First-principles data

With DFT-r2SCAN, we obtain for C on Si's site next to interstitial K in α-quartz SiO2 [P3221] (charge +1, C1 symmetry, local vibrational mode: the 3rd highest of 4, in a phonon gap) (remark: may depend on the cell's size and k-points) a share of the mode's kinetic energy (on an O 1.43 Å from the defect's C, the lower in share of 2 such) of 0.04 and an angle of the motion from the c axis (for the defect's C) of 36 degrees.
With DFT-r2SCAN, we obtain for a pair made of the Cr interstitial and substitutional C in Si (charge 0, Cs symmetry, local vibrational mode: the 2nd highest of 2 found about its light atoms) (remark: further local modes may be missing) a share of the mode's kinetic energy (on the defect's C) of 0.77, a share of the mode's kinetic energy (on a Si 1.95 Å from the defect's C, the higher in share of 2 such) of 0.11, a share of the mode's kinetic energy (on a Si 1.95 Å from the defect's C, the lower in share of 2 such) of 0.10 and an angle of the motion from a ⟨110⟩ direction (for the defect's C) of 0 degrees.
With DFT-r2SCAN, we obtain for a N-on-Si antisite in β-Si3N4 (charge 0, C1 symmetry, local vibrational mode: the 3rd highest of 3 found about its light atoms, mainly a stretch of N-N, in a phonon gap) (remark: further local modes may be missing; may lie within the host's longitudinal optical band) a share of the mode's kinetic energy (on the defect's N) of 0.19, a share of the mode's kinetic energy (on an N 1.46 Å from the defect's N, the higher in share of 2 such) of 0.19, a share of the mode's kinetic energy (on an N 1.46 Å from the defect's N, the lower in share of 2 such) of 0.13, a share of the mode's kinetic energy (on a nearby Si) of 0.07, a share of the mode's kinetic energy (on a nearby N) of 0.07 and a share of the mode's kinetic energy (on an N 1.44 Å from the defect's N) of 0.05.
Calculations on a pair made of the H interstitial and a C dopant on an Al site in alpha-Al2O3 [R-3c] (charge +2, C1 symmetry, local vibrational mode: the 4th highest of 6, a bend or wag of H across its bond to O) with DFT-r2SCAN (remark: may depend on the cell's size and k-points) yield a share of the mode's kinetic energy (on the defect's H) of 0.94, a share of the mode's kinetic energy (on an O 1.01 Å from the defect's H) of 0.03 and an angle of the motion from the c axis (for the defect's H) of 56 degrees.
With DFT-r2SCAN, we obtain for Zr on Hf's site next to interstitial N in monoclinic HfO2 [P21/c] (charge -1, at a 3-fold site of O, C1 symmetry, local vibrational mode: the only one, mainly a stretch of O-N) a share of the mode's kinetic energy (on the defect's N) of 0.49 and a share of the mode's kinetic energy (on an O 1.50 Å from the defect's N) of 0.48.
With DFT-r2SCAN, we obtain for interstitial C next to interstitial H in 4H-SiC [P63mc] (4H polytype, charge -1, C1 symmetry, local vibrational mode: the 2nd highest of 7 found about its light atoms, a bend or wag of H across its bond to C) (remark: further local modes may be missing) a share of the mode's kinetic energy (on the defect's H) of 0.89, a share of the mode's kinetic energy (on a C 1.46 Å from the defect's C) of 0.07, a share of the mode's kinetic energy (on the defect's C) of 0.04 and an angle of the motion from the c axis (for the defect's H) of 59 degrees.